Calculated properties

| formula | case | functional | remark | onset of the O K-edge absorption (where the cross-section reaches 0.25 Mb) [eV] | centroid of the O K-edge absorption (over 528 to 548 eV) [eV] | peak energy of the O K-edge absorption (1st of 4 peaks) [eV] | peak energy of the O K-edge absorption (2nd of 4 peaks) [eV] | peak energy of the O K-edge absorption (3rd of 4 peaks) [eV] | peak energy of the O K-edge absorption (4th of 4 peaks) [eV] |
|---|---|---|---|---|---|---|---|---|---|
| non-crystalline InGaZnO4 formed by cooling at 3 kelvin per picosecond | O atom (neighbours Zn at 2.06 Å (which has 4 O), In at 2.11 Å (6 O), In at 2.23 Å (6 O), In at 2.29 Å (6 O)), no defects, quench #8, broadening = 1 eV, energy calibrated to expt. ZnO peak | LAK with a full core hole on r2SCAN geometries | such values missed their lab check; a learned potential made the glass | 531.29 | 538.10 | 532.7 | 536.9 | 538.8 | 545.4 |